First-principles data

Ir6FeNb (P-6m2, #187); PBEsol (remark: not the ground state); energy of mixing from NbIr3 and FeIr3 in the P63/mmc structure: 32.37 meV/atom; Poisson's ratio (Hill average): 0.278; longitudinal speed of sound in a polycrystal: 5.372 km/s; transverse speed of sound in a polycrystal: 2.981 km/s; elastic Debye temperature: 409.4 K